Simulation summary

formula, symmetry, system, functional, lowest zone-center optical phonon frequency (negative if imaginary) [cm^-1]
kieserite-type MgH2SeO5, -, -, r²SCAN, 56.91
NbCo2, Fd-3m, -, SevenNet-0 (machine-learned potential), 53.82
AgAl, Pmmn, "under biaxial strain of +2.4% in the (010) plane, other dimensions fixed", PET-MAD-S 1.6 (machine-learned potential), 84.90
rock-salt TiN, Fm-3m, "+1.5% uniaxial strain along [111], other dimensions held", PET-OMAD-S (machine-learned potential), 516.9